Computed values

Cu2O(100) with 5.6 bridging OH per nm² (a model of copper's native oxide), HfCl4 adsorbed on a full inhibitor layer of acetic acid (bound by AcOH + OH* → C2H3O2* + H2O; 5.6 per nm²), less one molecule per cell,, 1.43 nm² cell | transition-state theory on optB88-vdW//r2SCAN+rVV10 (remark: not checked against measurements; with estimated vibrations) | E_a(molecular desorption, 250 °C) in the Arrhenius rate law 1.65 eV | log10(k_des/s⁻¹) for molecular desorption at 150 °C -2.3 | log10(k_des/s⁻¹) for molecular desorption at 250 °C 1.5 | log10(k_des/s⁻¹) for molecular desorption at 350 °C 4.0
isolated system of one neutral lithium atom and one neutral rhenium atom, for the lowest state found, signed by the polarity of the rhenium end | scalar-relativistic r2SCAN | permanent dipole moment (PDM) at R = 1.5 Å -2.33 D | permanent dipole moment (PDM) at R = 1.6 Å -2.45 D | permanent dipole moment (PDM) at R = 1.8 Å -2.89 D | permanent dipole moment (PDM) at R = 2 Å -3.15 D | permanent dipole moment (PDM) at R = 2.2 Å -3.39 D
WC-type tantalum nitride, Al_Ta defect | r2SCAN (remark: not checked against measurements) | relaxation volume -1.9 Å^3 | dE_f/dε for biaxial strain in the (001) plane, tension positive 74 meV/% | slope of defect formation energy vs. axial tensile strain, uniaxial stress in the [100] direction 26 meV/%
NH3 adsorbed on bare α-Al2O3(0001), coverage 0.73 per nm², intact | r2SCAN+rVV10 | q_ads (Bader, net) 0.04 e | shift in the local vacuum level above the surface upon adsorption -0.82 eV
dissociation of adsorbed CH3OH into adsorbed CH3O and H on Rh(111) | rev-vdW-DF2 | transition-state O–H bond length for the bond being broken 1.56 angstrom | magnitude of the imaginary vibrational wavenumber at the saddle point, slab kept rigid 542 1/cm | q_ads(TS), net Bader charge -0.26 e | ZPE difference between transition state and initial state -0.23 eV
Co(CO) adsorbed on Co/Si-terminated CoSi(100) precovered with 9.4 SiCl per nm², 1.17 nm² cell | RPBE//rev-vdW-DF2 (remark: the same calculation in rev-vdW-DF2 missed its lab check on clean surfaces; the layer rearranges into a higher form than its reference, and a lower one may exist) | formation energy relative to Co(s), CH4(g), H2O(g) and H2(g) 2.43 eV | change in adsorbate binding energy from the clean surface (positive = weakened, negative = strengthened) 0.47 eV
cubic nickel monoaluminide in Pm-3m, no. 221, step edge parallel to [1-10] between (110) terraces, unreconstructed single-layer step, vicinal (2 2 -1) surface, terrace width 5.7 Å, most stable edge termination in PBEsol at mid-range chemical potentials, lowest-coordinated atom 7-fold Al, excess of 0.5 Al atoms per period relative to bulk plus terraces | LDA on rescaled PBEsol geometries (remark: such dipoles came out smaller than the few measured ones) | step-edge dipole p_step per unit cell along the step (positive if the work function drops) 0.227 D
gaseous TaF4(OtBu), name: (tert-butoxo)tetrafluorotantalum | B2GP-PLYP-D3(BJ)//ωB97X-D3(BJ) (remark: not checked against measurements; an electronic state is unsure) | IP_vert 11.73 eV
β-gallium oxide, Mn_Ga defect, charge +1, spin 3/2, on the Ga site with 6 O at a mean 2.00 Å, about Cs symmetry, nucleus: Ga with 6 O at 1.92 to 2.13 Å, 3.06 Å from the atom with the most spin, mean of 2 alike | PBEsol on HSE06 geometries | ⁶⁹Ga quadrupole coupling constant 15.1 MHz | atomic spin population (Voronoi partitioning) 0.007 electrons
gaseous SiH2(SMe), name: dihydrido(methanethiolato)silicon | ωB97M-V without VV10//ωB97X-D3(BJ) | permanent dipole moment (PDM) 1.43 D
hydroxylated (101) face of α-cristobalite (SiO2) bearing 4.9 Q³ silanols per nm², etch step (*O)3Sn(OH) + HF(g) + H2O(g) → (*O)3SnF + H2O(g) + H2O(g) (HF replacing OH, with H2O as the proton's relay; Sn in place of the reacting Si atom), cell area 1.63 nm² | rev-vdW-DF2//r2SCAN+rVV10 (remark: not checked against measurements; a lower adsorbed state, with the proton already passed, may exist) | simultaneous adsorption energy of both reactant molecules (below zero when bound) -1.54 eV
amorphous In-Ga-Zn-O (In:Ga:Zn = 3:1:1), In atom (bonded to 5 O at 2.08 to 2.23 Å), undefected host, quenched structure no. 4 | r2SCAN (remark: such values missed their lab check, which had only other elements; a learned potential made the glass) | ¹¹⁵In quadrupolar coupling constant C_Q 223 MHz | quadrupolar asymmetry parameter η_Q 0.72